Q³ α-cristobalite SiO2(101) surface (4.9 SiOH nm⁻²), band of the O-H stretch of hydrogen-bonded OH bonded to Hf and Si (one mode per cell) at the reacting site after the step O-H* + HfCl4 → O-HfCl3* + HCl, cell covering 1.6 square nanometres; DFT-PBEsol (remark: not checked against measurements; the product may have lower forms); infrared intensity per cell for polarization perpendicular to the surface 1.7 km/mol
β-Si3N4(0001) surface terminated with 6.0 NH2 and 6.0 NH per nm², band of the antisymmetric N-H stretch of hydrogen-bonded NH2 bonded to Si (one mode per cell) at the reacting site before the step N-MoF5* + NH3 → N-MoF4(NH2)* + HF (earlier: MoF6 binds at N-H and loses F as HF; one surface proton had also moved), cell covering 1.5 square nanometres; rev-vdW-DF2 (remark: not checked against measurements); infrared intensity per cell for polarization perpendicular to the surface 10 km/mol
H-covered Si(110), band of the Si-H stretch of SiH bonded to Ge and two Si (one mode per cell) at the reacting site after the step H* + H* → H2(g) (at two bonded surface atoms (Ge-H and Ge-H)), 1.3 nm² cell; rev-vdW-DF2 (remark: not checked against measurements; the product may have lower forms); infrared intensity per cell for polarization perpendicular to the surface 11 km/mol
hydroxylated m-HfO2(-111) (2.3 terminal OH and 2.3 μ-OH per nm²), band of the bend of OH bonded to two Hf (the higher in wavenumber of 2 such; 2 modes per cell) at the reacting site before the step O-H* + Hf(OMe)4 → O-Hf(OMe)3* + MeOH, cell covering 1.3 square nanometres; DFT-PBEsol (remark: not checked against measurements); infrared intensity per cell for polarization perpendicular to the surface 0.7 km/mol